formula  space group  theory  result
tetragonal GaPd5Sc  P4/mmm, No. 123  r2SCAN  interband contribution to ε_2 at 0.5 eV 23; interband contribution to ε_2 at 0.75 eV 33; interband contribution to ε_2 at 1 eV 20; interband contribution to ε_2 at 1.25 eV 11; interband contribution to ε_2 at 1.5 eV 14; interband contribution to ε_2 at 2 eV 28
tetragonal MoSbTi2  P4/mmm, No. 123  r2SCAN  d_NN(Ti–Ti) 2.77 Å; shortest Ti–Mo bond length 2.80 Å; shortest Ti–Sb bond length 2.88 Å